Computed values

Within rev-vdW-DF2, As at the Se position (As_Se) (next to 3 W) in WCrSe4 (#187) (substituted fraction x = 1/16) (remark: doubtful) is found to have a total spin magnetic moment of the cell of 0.012 Bohr magnetons and a highest spin moment of any atom of 0.189 Bohr magnetons.